Calculated properties

## Rh3Pt2Ni (P3m1, trigonal)
r2SCAN meta-GGA results
remark: not the ground state
ρ: 14.91 g/cm³
mean distance to the closest neighbouring atom: 2.642 angstrom
lattice parameter along the a axis: 2.718 angstrom
lattice parameter c: 13.19 angstrom
mean Rh-site bond distance (CN = 12): 2.715 angstrom

## Cs3FeSe4 (I4/mmm, tetragonal)
HSE06 hybrid DFT results
remark: not the ground state
ρ: 3.909 g/cm³
mean distance to the closest neighbouring atom: 2.855 angstrom
lattice parameter along the a axis: 8.309 angstrom
lattice parameter c: 9.480 angstrom
mean first-shell distance at the Se site: 2.329 angstrom

## HfCr4Ga3 (P4/mmm)
GGA-PBEsol results
ρ: 8.712 g/cm³
mean distance to the closest neighbouring atom: 2.614 angstrom
lattice parameter along the a axis: 3.081 angstrom
lattice parameter c: 11.96 angstrom
mean first-shell distance at the Ga site: 2.758 angstrom

## MgCaSTe (Amm2, orthorhombic)
GGA-PBEsol results
ρ: 3.593 g/cm³
mean distance to the closest neighbouring atom: 2.627 angstrom
lattice parameter along the a axis: 5.517 angstrom
lattice constant b: 5.990 angstrom
lattice parameter c: 6.266 angstrom
mean Ca-site bond distance (CN = 6): 2.962 angstrom